DFT results

With mBJ, we obtain for iron replacing lithium (Fe_{Li}) (3-fold site) in anticotunnite Li2O (1 in 16) a net μ_spin per cell of 3 μB and a largest local magnetic moment (spin contribution) of 2.817 μB.
With HSE, we obtain for cadmium replacing palladium (Cd_{Pd}) (5-fold site) in Ga4Pd3PtBa2 (C222, #21) (1 in 9) a substitution energy of 1.24 eV.